First-principles data

BaCaCu₄O₄ [I4̄m2] by GGA-PBE (remark: doubtful: the cell and its end members may not have kept one structure) -> energy of mixing from CaCu2O2 and BaCu2O2 in the I41/amd structure 23.66 meV/atom